Simulation summary

DFT (r2SCAN) predicts that RhMg$_{2}$Sc in Cmcm, orthorhombic has a unscreened plasma energy of free electrons of 4.21 eV, a least unscreened plasma energy over polarisations of 4.03 eV, a lowest plasmon of 11.16 eV, a plasmonic quality −ε1/ε2 at 633 nm of 0.30, a sunlight absorbed by an opaque piece of 39 % and a daylight through a 10 nm film of 32 %.

DFT (r2SCAN) predicts that Al$_{4}$PdSr in Cmcm, orthorhombic has a unscreened plasma energy of free electrons of 4.92 eV, a least unscreened plasma energy over polarisations of 3.53 eV, a lowest plasmon of 13.80 eV, a plasmonic quality −ε1/ε2 at 633 nm of 0.36, a sunlight absorbed by an opaque piece of 33 % and a daylight through a 10 nm film of 21 %.

DFT (r2SCAN) predicts that GaPt$_{3}$La$_{2}$ in Fmmm, orthorhombic has a unscreened plasma energy of free electrons of 2.95 eV, a least unscreened plasma energy over polarisations of 2.50 eV, a lowest plasmon of 12.18 eV, a plasmonic quality −ε1/ε2 at 633 nm of 0.04, a sunlight absorbed by an opaque piece of 44 % and a daylight through a 10 nm film of 34 %.

r2SCAN+rVV10 predicts that Bi$_{3}$La$_{10}$Te$_{3}$ in P$\bar{6}$2m, hexagonal has a unscreened plasma energy of free electrons of 2.65 eV, a least unscreened plasma energy over polarisations of 2.10 eV, a lowest plasmon of 11.01 eV, a plasmonic quality −ε1/ε2 at 633 nm of 0.05, a sunlight absorbed by an opaque piece of 52 % and a daylight through a 10 nm film of 51 %.